{"compound": "Sr2CuGa3Al4", "space_group": "P-4m2", "method": "r2SCAN meta-GGA", "bulk modulus [GPa]": 64}
{"compound": "ZrI3", "space_group": "P6_3/mcm", "method": "r²SCAN+rVV10", "bulk modulus [GPa]": 16}
{"compound": "VNi3Rh", "space_group": "Cm", "method": "r2SCAN meta-GGA", "bulk modulus [GPa]": 233}
{"compound": "Mg2Ag3Zn", "space_group": "Cmmm", "method": "r2SCAN meta-GGA", "bulk modulus [GPa]": 78}
{"compound": "Ce2NCl2F", "space_group": "Ibam", "method": "r²SCAN+U", "bulk modulus [GPa]": 68}
{"compound": "ordered Ba0.5Sr0.5S", "space_group": "P4/nmm", "method": "r²SCAN+rVV10", "bulk modulus [GPa]": 50}
{"compound": "Cs2PtSb2", "space_group": "Cmcm", "method": "r²SCAN+rVV10", "bulk modulus [GPa]": 19}
{"compound": "Fe4NiIrSi2", "space_group": "P-4m2", "method": "r2SCAN meta-GGA", "bulk modulus [GPa]": 226}
{"compound": "Ti2Cd", "space_group": "I4/mmm", "method": "r2SCAN meta-GGA", "bulk modulus [GPa]": 99}
{"compound": "antiperovskite Sr3SnO", "space_group": "Pm-3m", "method": "r²SCAN+rVV10", "bulk modulus [GPa]": 51}
{"compound": "ErMgSn", "space_group": "I4/mmm", "method": "r2SCAN meta-GGA", "bulk modulus [GPa]": 64}
{"compound": "Ba2LaInTe5", "space_group": "Cmc2_1", "method": "r²SCAN+rVV10", "bulk modulus [GPa]": 32}
{"compound": "lithium gallosilicate bromide sodalite (Li4Ga3Si3O12Br)", "method": "r2SCAN meta-GGA", "bulk modulus [GPa]": 59}
{"compound": "CaMgAu2Al2", "space_group": "P-3m1", "method": "r2SCAN meta-GGA", "bulk modulus [GPa]": 72}
{"compound": "Y4Ag2AuAl", "space_group": "R-3m", "method": "r2SCAN meta-GGA", "bulk modulus [GPa]": 76}
{"compound": "TiV3W4", "space_group": "Pmmm", "method": "r2SCAN meta-GGA", "bulk modulus [GPa]": 241}
{"compound": "La5Mg4Cu", "space_group": "P4/mmm", "method": "r2SCAN meta-GGA", "bulk modulus [GPa]": 37}
{"compound": "BiB3S6", "space_group": "P1", "method": "r2SCAN meta-GGA", "bulk modulus [GPa]": 46}
{"compound": "cubic double perovskite Sr2ZnWO6", "method": "r2SCAN meta-GGA", "bulk modulus [GPa]": 154}
{"compound": "V6C5", "space_group": "P3_112", "method": "r2SCAN meta-GGA", "bulk modulus [GPa]": 250}
{"compound": "CaCuN", "space_group": "P4_2/mmc", "method": "r2SCAN meta-GGA", "bulk modulus [GPa]": 103}
{"compound": "ordered Mg0.5Cd0.5S", "space_group": "R3m", "method": "r2SCAN meta-GGA", "bulk modulus [GPa]": 60}
{"compound": "ScCoB4", "space_group": "Pbam", "method": "r2SCAN meta-GGA", "bulk modulus [GPa]": 235}
{"compound": "TiPt12Sn3", "space_group": "P4/mmm", "method": "r2SCAN meta-GGA", "bulk modulus [GPa]": 228}
{"compound": "CoRhGa2", "space_group": "P4/mmm", "method": "r2SCAN meta-GGA", "bulk modulus [GPa]": 192}
{"compound": "CoNiGe4", "space_group": "R-3m", "method": "r2SCAN meta-GGA", "bulk modulus [GPa]": 130}
{"compound": "Ti4GaSnC2", "space_group": "P-6m2", "method": "r2SCAN meta-GGA", "bulk modulus [GPa]": 149}
{"compound": "Ca5RhAu4", "space_group": "P4/mmm", "method": "r2SCAN meta-GGA", "bulk modulus [GPa]": 59}
{"compound": "Rb3TlO3", "space_group": "P2_1/c", "method": "r2SCAN meta-GGA", "bulk modulus [GPa]": 34}
{"compound": "YAgAl", "space_group": "P-62m", "method": "r2SCAN meta-GGA", "bulk modulus [GPa]": 84}
{"compound": "Ba3ZnRuIrO9", "space_group": "P-3m1", "method": "r2SCAN meta-GGA", "bulk modulus [GPa]": 119}
{"compound": "Zr5Sb3", "space_group": "Pnma", "method": "r2SCAN meta-GGA", "bulk modulus [GPa]": 114}